With r2SCAN meta-GGA, we obtain for Ca3Zn2 (space group P42/mnm) a states at the Fermi level of 0.52 per eV per atom.
With r2SCAN meta-GGA, we obtain for PrMgSi2 (space group I41/amd, No. 141) a states at the Fermi level of 0.20 per eV per atom.
Calculations on BaAlSi (space group P63/mmc, No. 194) with r2SCAN meta-GGA yield a states at the Fermi level of 0.46 per eV per atom.
With r2SCAN meta-GGA, we obtain for FeCoIr6 (space group P4/mmm, No. 123) a states at the Fermi level of 0.78 per eV per atom.